Simulation summary

When OS2Sr3 in #164 is calculated with SevenNet-0 (machine-learned potential), the single-crystal elastic constant C44 is 37.55 GPa, the Hill-averaged Poisson ratio is 0.298, the longitudinal sound velocity v_l (polycrystalline) is 5.052 km s⁻¹, the transverse elastic wave velocity in the polycrystal is 2.708 km s⁻¹ and the elastic Debye temperature θ_D is 311.1 K.
We ran LDA on ordered Sn0.2Si0.3Ge0.5 in #160 and found that its single-crystal elastic constant C44 is 43.63 GPa, its Hill-averaged Poisson ratio is 0.229, its Vickers hardness (empirical model) is 6.982 GPa, its longitudinal sound velocity v_l (polycrystalline) is 5.169 km s⁻¹, its transverse elastic wave velocity in the polycrystal is 3.066 km s⁻¹ and its elastic Debye temperature θ_D is 354.9 K.